Calculated properties

Task: estimate the DFT (PBEsol) result for Au$_2$GaZn in P6$_3$/mmc (in the unit cell of MgAu$_2$Ga).
Answer: N(E) within ~0.2 eV of E$_F$ 0.203 states/eV per atom